Computed values

At the strained cells' levels (r2SCAN, without spin-orbit coupling) level, SrGa2As2 (P2/m) shows a deformation potential constant E<sub>1</sub> for electrons of 3.7 eV.
At the strained cells' levels (r2SCAN, without spin-orbit coupling) level, chalcopyrite copper aluminum diselenide shows a deformation potential constant E<sub>1</sub> for electrons of 6.4 eV.
According to strained cells' levels (r2SCAN, without spin-orbit coupling), Rb<sub>3</sub>SeS<sub>2</sub> (P-62m) has a deformation potential constant E<sub>1</sub> for electrons of 1.2 eV.
At the strained cells' levels (r2SCAN, without spin-orbit coupling) level, SnGaInO<sub>5</sub> (P2/m) shows a deformation potential constant E<sub>1</sub> for electrons of 7.4 eV.
According to strained cells' levels (r2SCAN, without spin-orbit coupling), ZrGeO4 (I41/a) has a deformation potential constant E<sub>1</sub> for electrons of 4.4 eV.
According to strained cells' levels (r2SCAN, without spin-orbit coupling), YCuTe2 (P3m1) (temperature: 600, bands: hse06, carriers: electrons, doping: 19) has a deformation potential constant E<sub>1</sub> for electrons of 1.2 eV.
According to strained cells' levels (r2SCAN, without spin-orbit coupling), spinel zinc gallate has a deformation potential constant E<sub>1</sub> for electrons of 7.8 eV.
At the strained cells' levels (r2SCAN, without spin-orbit coupling) level, rhombohedral SbSiTe₃ (R-3) (temperature: 600, bands: hse06, carriers: electrons, doping: 19) shows a deformation potential constant E<sub>1</sub> for electrons of 4.6 eV.
At the strained cells' levels (r2SCAN, without spin-orbit coupling) level, Be<sub>4</sub>CdTe<sub>5</sub> (I-4m2) shows a deformation potential constant E<sub>1</sub> for electrons of 2.2 eV.
According to strained cells' levels (r2SCAN, without spin-orbit coupling), GaCd<sub>2</sub>CuTe<sub>4</sub> (I-42m) has a deformation potential constant E<sub>1</sub> for electrons of 6.0 eV.
According to strained cells' levels (r2SCAN, without spin-orbit coupling), tristrontium aluminate (Sr<sub>3</sub>Al<sub>2</sub>O<sub>6</sub>) (C2/c) (temperature: 900, bands: hse06, carriers: electrons, doping: 19) has a deformation potential constant E<sub>1</sub> for electrons of 3.0 eV.
At the strained cells' levels (r2SCAN, without spin-orbit coupling) level, antifluorite magnesium germanide (Fm-3m) shows a deformation potential constant E<sub>1</sub> for electrons of 2.7 eV.
At the strained cells' levels (r2SCAN, without spin-orbit coupling) level, CuCd2AlS4 (I-4) shows a deformation potential constant E<sub>1</sub> for electrons of 4.9 eV.
At the strained cells' levels (r2SCAN, without spin-orbit coupling) level, calcium magnesium orthosilicate olivine shows a deformation potential constant E<sub>1</sub> for electrons of 3.6 eV.
At the strained cells' levels (r2SCAN, without spin-orbit coupling) level, Mg3CdTe4 (P-4m2) shows a deformation potential constant E<sub>1</sub> for electrons of 3.7 eV.
At the strained cells' levels (r2SCAN, without spin-orbit coupling) level, germanium diselenide (GeSe<sub>2</sub>) (I-42d) shows a deformation potential constant E<sub>1</sub> for electrons of 0.7 eV.
According to strained cells' levels (r2SCAN, without spin-orbit coupling), BiAs2S4 (P1) has a deformation potential constant E<sub>1</sub> for electrons of 1.5 eV.
According to strained cells' levels (r2SCAN, without spin-orbit coupling), antiperovskite BiCa<sub>3</sub>N (temperature: 600, bands: hse06, carriers: electrons, doping: 19) has a deformation potential constant E<sub>1</sub> for electrons of 3.2 eV.
At the strained cells' levels (r2SCAN, without spin-orbit coupling) level, LaTlSe<sub>2</sub> (R-3m) shows a deformation potential constant E<sub>1</sub> for electrons of 2.2 eV.
According to strained cells' levels (r2SCAN, without spin-orbit coupling), MgCdSe2 (Pna21) (temperature: 900, bands: hse06, carriers: electrons, doping: 19) has a deformation potential constant E<sub>1</sub> for electrons of 3.4 eV.
According to strained cells' levels (r2SCAN, without spin-orbit coupling), NaLuTe2 (R-3m) has a deformation potential constant E<sub>1</sub> for electrons of 2.9 eV.
At the strained cells' levels (r2SCAN, without spin-orbit coupling) level, AgGaTeSe (Cc) shows a deformation potential constant E<sub>1</sub> for electrons of 6.1 eV.
At the strained cells' levels (r2SCAN, without spin-orbit coupling) level, cubic sodium tungstate shows a deformation potential constant E<sub>1</sub> for electrons of 0.8 eV.
According to strained cells' levels (r2SCAN, without spin-orbit coupling), InCdPS (R3m) has a deformation potential constant E<sub>1</sub> for electrons of 5.1 eV.